Calculated properties

gas-phase ligand exchange Rh(Me-amd)(CO)2 + SiH3N(CH3)2 → Rh(N(CH3)2)(CO)2 + SiH3N(C(CH3)(NCH3))(CH3), Me-amd: N,N'-dimethylacetamidinate; PBE0-D3(BJ)//ωB97X-D3(BJ) (remark: not checked against measurements); enthalpy of reaction at 298 K: 106.0 kJ mol⁻¹
Pd2Si (dipalladium silicide) (space group P-62m), vacancy-mediated migration of cobalt, Pd-site species + V_Pd pair, chemical-potential range cut off by elemental precipitation or spontaneous vacancies, stability against other compounds not imposed; optB86b-vdW on r2SCAN geometries (remark: the same calculation in r2SCAN missed its lab check; a lower path may be missing; diffusion in real samples may be far faster); Q with thermal equilibrium vacancies (Pd-rich limit): 3.16 eV; Q with thermal equilibrium vacancies (Si-rich limit): 2.15 eV
amorphous In-Zn-O with In:Zn = 1:1, O atom (bonded to 3 In and 1 Zn at 2.00 to 2.26 Å), defect-free quenched configuration #5; r2SCAN with semicore states (remark: such values missed their lab check; a learned potential made the glass); ¹⁷O quadrupolar coupling constant C_Q: -2.04 MHz
Ge(111):H (1 H per top Ge), etch step (*Ge)GeHF2 + HCl(g) → *GeH + GeHClF2(g) (HCl breaking the last Ge-Ge back bond), simulation cell of 1.25 nm²; HSE06-D3(BJ)//r2SCAN+rVV10 with a ωB97M-V cluster correction (remark: not checked against measurements); ΔE_ads prior to reaction (< 0 when bound): -0.26 eV; ΔE (separated reactants → separated products): 0.04 eV; relative energy of the adsorbed product state (separated reactants = 0): -0.20 eV; E_des of the gaseous product: 0.23 eV
Ir(hfac)(CO)2 adsorbed on Ir(100), hfac: hexafluoroacetylacetonate; detailed balance with unit sticking on RPBE//rev-vdW-DF2 (remark: the same calculation in rev-vdW-DF2 missed its lab check on binding energies); log10 of the thermal desorption rate constant k_des in s⁻¹ at 200 °C: 8.5; log10 of the thermal desorption rate constant k_des in s⁻¹ at 300 °C: 10.3; log10 of the thermal desorption rate constant k_des in s⁻¹ at 400 °C: 11.5
the reaction Mo(CH2CHCH2)(CO)2* → Mo(CO)2* + CH2CHCH2* on Mo(111); optB88-vdW//rev-vdW-DF2 (remark: this method puts whole depositions too far uphill); reaction energy for separately adsorbed reactants and products: 0.34 eV
clean GaN(11-20) surface, reaction Mg(C5H5)2(g) → MgC5H5* + C5H5* (dissociative adsorption; MgC5H5 goes to the Ga atom and C5H5 to the N atom) at two top atoms that face each other across a trough (bare Ga and bare N), A = 1.14 nm² per surface cell; r2SCAN+rVV10 (remark: one fragment hasn't reached its own site); zero-point vibrational energy (ZPVE) correction to the reaction energy of the product relative to the separated reactants: 0.05 eV
RhSi (rhodium monosilicide) (space group Pnma), vacancy-mediated migration of scandium, substitutional on the Rh site, paired with a Rh vacancy, b < a < c setting; r2SCAN (remark: not checked against measurements; an upper bound; activation energies built on it missed their lab check); migration energy along [010]: 3.12 eV; upper-bound migration barrier for diffusion in the (001) plane: 3.19 eV; upper bound on the migration barrier for three-dimensional diffusion: 3.46 eV; highest saddle-point energy for solute jumps, relative to the most stable solute–vacancy pair: 1.69 eV
ordinary C-O bond near the interface of SiO2 with 4H-SiC(1-100), 0.4 Å into the amorphous SiO2 from interface 1, total charge 0, reaction: C-O + H2O → C-OH + H-O; HSE06 (remark: one path at one site in one model; may include a change elsewhere in the stack; the reactants have a lower arrangement; not checked against measurements); EIS relative to neutral site + H2O(g): 0.67 eV
isolated Mn adatom on Hf(0001) at an A step (square microfacet); RPBE (remark: functionals disagree on its spin; the slab's magnetism may be an artefact); adatom energy at the step bottom relative to the terrace: -0.552 eV
4H-SiC(0001), with one H on each top Si atom, etch step (*C)3Si• + COF2(g) → (*C)3SiF + COF(g) (the dangling bond taking F from COF2), 0.98 nm² cell; HSE06-D3(BJ)//r2SCAN+rVV10 (remark: not checked against measurements; on the hexagonally stacked one of this polytype's two terraces); ΔE_ads prior to reaction (< 0 when bound): -0.16 eV; ΔE (separated reactants → separated products): -1.23 eV; relative energy of the adsorbed product state (separated reactants = 0): -1.39 eV; E_des of the gaseous product: 0.16 eV
polar Pca2₁ phase of HfO2 with 6.25 cat.% La and 6.25 cat.% V, zero external stress, random alloy modelled by one Hf28La2V2O64 SQS; r2SCAN+rVV10 (remark: linear only in small fields); εr^S (static, mean): 29.6; ε11^S (static, a = long axis): 28.4; strain-clamped static dielectric constant εbb: 27.9; ε33^S (static, polar axis c): 32.4
amorphous In-Ga-Zn oxide (In:Ga:Zn = 1:2:1), O atom (bonded to 2 Ga and 1 Zn; 3.63 Å from the defect) at interstitial H (charge -1; as a hydroxyl; nearest metals In at 2.5 Å, Zn at 2.6 Å, In at 2.7 Å, In at 2.7 Å and Zn at 2.8 Å); r2SCAN (remark: not checked against measurements; a learned potential made the glass; it may ionize in a larger cell; metals trap two of the electrons, and in HSE06 such forms are almost never as stable as charge +1; includes a lasting rearrangement of the glass; without the cell's charged background, about 0.2 eV higher per unit of positive charge; with the core hole its sign may differ); initial-state chemical shift of the O 1s binding energy from its mean in the defect-free film: 0.23 eV; O 1s binding energy shift in the initial-state approximation, relative to the same atom without the defect: 0.00 eV
interstitial F in amorphous Ga-Zn oxide (Ga:Zn = 5:1); DD-PBE0 (remark: a learned potential made the glass; not checked against measurements; a lower hop is often missed; one hop doesn't show how mobile it is); σ over sites of the minimum single-hop migration barrier, F at q = -1: 0.34 eV
dissociation of adsorbed SiH2I2 into adsorbed SiHI2 and H on the I-covered, Si-terminated CoSi2(111) surface (6.3 I nm⁻²), in-plane cell area 1.12 nm²; optB88-vdW//rev-vdW-DF2 (remark: the same calculation in rev-vdW-DF2 missed its lab check on clean surfaces' barriers; the layer has a lower arrangement that the search missed); transition-state energy relative to the adsorbed reactant: 1.02 eV; ETS relative to the gas-phase reactant: 0.41 eV
interstitial H in amorphous In-Ga-Zn oxide (In:Ga:Zn = 3:1:1), 168-atom sample no. 5; HSE06 + transition-state theory with r2SCAN prefactors (remark: a learned potential made the glass; the activation energy is too high, to judge by measurements); log₁₀ Dq (cm² s⁻¹), q = +1, at 100 °C: -17.3; log₁₀ Dq (cm² s⁻¹), q = +1, at 200 °C: -13.9; log₁₀ Dq (cm² s⁻¹), q = +1, at 300 °C: -11.7
gaseous Ni(MeCp)H, name: hydrido(methylcyclopentadienyl)nickel; CCSD(T)//ωB97X-D3(BJ) (remark: not checked against measurements; spin-contaminated); adiabatic ionisation potential (AIP): 7.53 eV
amorphous In-Ga-O with In:Ga = 2:1, O atom (bonded to 2 In and 1 Ga; 3.83 Å from the defect) at interstitial H (charge +1; as a hydroxyl; nearest metals Ga at 2.5 Å, In at 2.7 Å, In at 2.8 Å, Ga at 3.1 Å and In at 3.1 Å); r2SCAN (remark: not checked against measurements; a learned potential made the glass; includes a lasting rearrangement of the glass; without the cell's charged background, about 0.2 eV higher per unit of positive charge; with the core hole its sign may differ); initial-state chemical shift of the O 1s binding energy from its mean in the defect-free film: 0.18 eV; O 1s binding energy shift in the initial-state approximation, relative to the same atom without the defect: 0.04 eV
polar o-ZrO2 co-doped with cation-site Al (3.12%) and anion-site H (1.56%), stress-free cell, one SQS of composition Zr31AlO63H, uniform +P to -P reversal, polar ↔ spacer layers; r2SCAN+rVV10 (remark: this method missed its lab check; real films switch at far lower fields); intrinsic coercive field from the maximum slope of the switching path, forward: 9.9 MV/cm; homogeneous-switching coercive field from the path's steepest slope, backward: 7.4 MV/cm
O/Ag(100) with 24.1 O atoms nm⁻² adsorbed on the originally clean surface, reaction 1/2 O2(g) → O(surface), surface area of 1.33 nm² per cell; r2SCAN+rVV10 (remark: this method missed its lab check; a rebuilt layer, which a real surface needn't reach; the slab may be too thin); avg. reaction energy, zero to current coverage: -0.49 eV; average reaction energy from 18.1 per nm² to this coverage: -0.30 eV
gas-phase dissociation AsMe2(SiMe3) → AsMe2 + SiMe3; PBE0-D3(BJ)//ωB97X-D3(BJ) (remark: not checked against measurements); bond dissociation energy (BDE) at 0 K: 2.77 eV
V adatom on θ-TaN(0001) with 1 ML NH at the next N sites; RPBE (remark: the same calculation in r2SCAN+rVV10 missed its lab check on barriers; an idealized termination); Ed (hopping, easiest direction): 1.524 eV
a single Mn adatom on TiN(111), with a full layer of NH in the places of the next N; r2SCAN+rVV10 (remark: functionals disagree on its spin; an idealized termination); shortest distance to an N atom at the transition state of the lowest-barrier hop: 2.08 angstrom; height h at the TS of the most favorable hop, above the top atom of the clean surface: 0.51 angstrom; net atomic charge from Bader analysis at the saddle of the easiest hop: 0.69 e; absolute Hirshfeld spin moment of the adatom at the saddle point of the easiest hop: 5.32 μ_B
bare Pt(111) surface, ordered monolayer of the phosphonic acid C11H23O3P (R-PO(OH)2 → RPO3H* + ½ H2, R = undec-10-enyl), 5 × 10¹⁴ molecules/cm², 1 per cell; rev-vdW-DF2 (remark: includes a rearrangement of the surface); number of gauche defects in the chains: 0 per cell; number of adsorbate–surface bonds averaged over the molecules: 2 per molecule; mean O_ads–Pt_surf bond length: 2.17 angstrom